Computed values

- tetragonal Hf$_2$Zr$_2$CuAu(102) surface (P4/mmm): r2SCAN work function 3.92 eV
- C2H4B7N7 (Pm): DD-RSH-CAM calculated excess of the least direct gap over the band gap by DD-RSH-CAM 0.26 eV
- KNaLaAg(BO3)2 (P21/c), temperature: 300: Boltzmann equation in r2SCAN mean lattice thermal conductivity at 300 K by the Boltzmann equation in r2SCAN 0.86 W/(m K), lattice thermal conductivity in its worst direction at 300 K by the Boltzmann equation in r2SCAN 0.83 W/(m K), ratio of the best direction's lattice thermal conductivity to the worst's at 300 K by the Boltzmann equation in r2SCAN 1.05, mean width of the phonons, as a share of their frequency, at 300 K by the Boltzmann equation in r2SCAN 5.16 %, share of the lattice thermal conductivity that is tunnelling between modes at 300 K by the Boltzmann equation in r2SCAN 47.72 %
- ZnTiN2 (P-4m2), temperature: 300, grain: 20: Boltzmann equation in PET-MAD, on a structure that the potential relaxed and DFT didn't mean lattice thermal conductivity in grains of 20 nm at 300 K by the Boltzmann equation in a learned potential 9.98 W/(m K)